Simulation summary

1. Sn2GeSi2CN8 (space group Pm): LDA formation energy from the elements -0.36 eV/atom